According to DFT-r2SCAN, BeAlWN3 (space group P3m1) has an electron DOS mass of 2.38 m0, an electron effective mass in the lightest direction of 0.35 m0, an energy of the next band above the CBM at the same k-point, relative to the CBM of 2.99 eV, a DOS effective mass md* for holes of 0.57 m0, a mh* along the lightest direction of 0.50 m0 and a largest principal effective mass of holes of 0.78 m0. According to r²SCAN+rVV10, ordered MnSe0.75S0.25 (space group R-3m) has an electron DOS mass of 3.28 m0, an electron effective mass in the lightest direction of 1.19 m0, a maximum directional electron effective mass of 2.71 m0, an energy of the next band above the CBM at the same k-point, relative to the CBM of 0.11 eV, a DOS effective mass md* for holes of 0.82 m0 and a mh* along the lightest direction of 0.31 m0. According to DFT-r2SCAN, LiBiO2 (space group Pmn2_1) has an electron DOS mass of 0.78 m0, an electron effective mass in the lightest direction of 0.20 m0, a maximum directional electron effective mass of 2.11 m0, an energy of the next band above the CBM at the same k-point, relative to the CBM of 0.17 eV, a DOS effective mass md* for holes of 2.93 m0 and a mh* along the lightest direction of 0.36 m0. At the r²SCAN+D4 level, Ga2PSCl (space group Pmn2_1) shows an electron DOS mass of 0.94 m0, a minimum energy separation to the next conduction band for states near the CBM of 0.00 eV, an electron effective mass in the lightest direction of 0.20 m0, a maximum directional electron effective mass of 3.15 m0, an energy of the next band above the CBM at the same k-point, relative to the CBM of 0.05 eV and a DOS effective mass md* for holes of 1.15 m0. At the DFT-r2SCAN level, Sr4PbO5 (space group I4/m) shows an electron DOS mass of 3.295 m0, an electron effective mass in the lightest direction of 0.181 m0, a maximum directional electron effective mass of 9.00 m0, an energy of the next band above the CBM at the same k-point, relative to the CBM of 0.74 eV, a DOS effective mass md* for holes of 4.26 m0 and a mh* along the lightest direction of 0.212 m0. According to r²SCAN+D4, CuHgSCl (space group Pmc21) has an electron DOS mass of 0.35 m0, a minimum energy separation to the next conduction band for states near the CBM of 0.69 eV, an electron effective mass in the lightest direction of 0.28 m0, a maximum directional electron effective mass of 0.56 m0, an energy of the next band above the CBM at the same k-point, relative to the CBM of 0.79 eV and a DOS effective mass md* for holes of 4.08 m0. According to r²SCAN+rVV10, CrPS (space group Pmn2_1) has an electron DOS mass of 1.02 m0, an electron effective mass in the lightest direction of 0.40 m0, a maximum directional electron effective mass of 2.24 m0, an energy of the next band above the CBM at the same k-point, relative to the CBM of 0.15 eV, a DOS effective mass md* for holes of 0.52 m0 and a mh* along the lightest direction of 0.37 m0. According to r²SCAN+rVV10, CuScTe2 (space group P3m1) has an electron DOS mass of 1.90 m0, an electron effective mass in the lightest direction of 0.60 m0, a maximum directional electron effective mass of 0.83 m0, an energy of the next band above the CBM at the same k-point, relative to the CBM of 1.25 eV, a DOS effective mass md* for holes of 1.13 m0 and a mh* along the lightest direction of 0.19 m0.